We ran r2SCAN+rVV10 on BiInN2 in Pnma, no. 62 and found that its shear modulus is 45 GPa and its Young's modulus is 109 GPa. When TiW3 in Fm-3m, no. 225 is calculated with r²SCAN, the shear modulus is 89 GPa and the Young's modulus is 241 GPa.